hexagonal LaOs₂ (space group P6₃/mmc, #194) by rVV10 => spin moment of Os 0.00 μB